Sc4Ge2C [I4/mmm]; DFT (r2SCAN); ρλ figure of merit along the worst transport axis 136 ×10⁻¹⁶ Ω m²
Sr2C2At [No. 15]; r2SCAN+rVV10; ρλ figure of merit along the worst transport axis 62.0 ×10⁻¹⁶ Ω m²
MnCo3Sb12 [No. 148]; DFT (r2SCAN); ρλ figure of merit along the worst transport axis 93.5 ×10⁻¹⁶ Ω m²; current spin polarization -99 %
Ba2PdGe6 [P-3m1]; DFT (r2SCAN); ρλ figure of merit along the worst transport axis 34.7 ×10⁻¹⁶ Ω m²
SrZrBi3 [No. 57]; r2SCAN+rVV10; ρλ figure of merit along the worst transport axis 283 ×10⁻¹⁶ Ω m²
Hf2ZrSe [Cmcm]; DFT (r2SCAN); ρλ figure of merit along the worst transport axis 30.7 ×10⁻¹⁶ Ω m²
ZrGaAl [No. 187]; DFT (r2SCAN); ρλ figure of merit along the worst transport axis 32.5 ×10⁻¹⁶ Ω m²
Mg2In3Ga2 [No. 2]; DFT (r2SCAN); ρλ figure of merit along the worst transport axis 20.3 ×10⁻¹⁶ Ω m²
Cu3AsSe2S2 [No. 42]; DFT (r2SCAN); ρλ figure of merit along the worst transport axis 99.7 ×10⁻¹⁶ Ω m²
BaAuZn2 [No. 63]; DFT (r2SCAN); ρλ figure of merit along the worst transport axis 32.7 ×10⁻¹⁶ Ω m²
Zr2CoPdCu2In2 [No. 115]; DFT (r2SCAN); ρλ figure of merit along the worst transport axis 31.0 ×10⁻¹⁶ Ω m²
Hf6C3O2N [C2/m]; DFT (r2SCAN); ρλ figure of merit along the worst transport axis 24.1 ×10⁻¹⁶ Ω m²
La2Ag3In5 [No. 36]; DFT (r2SCAN); ρλ figure of merit along the worst transport axis 60.3 ×10⁻¹⁶ Ω m²
ZrCu2Al2 [No. 129]; DFT (r2SCAN); ρλ figure of merit along the worst transport axis 13.8 ×10⁻¹⁶ Ω m²
ScNiAs [No. 186]; DFT (r2SCAN); ρλ figure of merit along the worst transport axis 160 ×10⁻¹⁶ Ω m²
SrFe2Al3 [No. 63]; DFT (r2SCAN); ρλ figure of merit along the worst transport axis 74.7 ×10⁻¹⁶ Ω m²